DFT results

formula & symmetry & functional & energy relative to the Pna21 structure [meV/atom] \\
\hline
MgO2Zn & Pm & rigid-ion Morse (force field) & 0.62 \\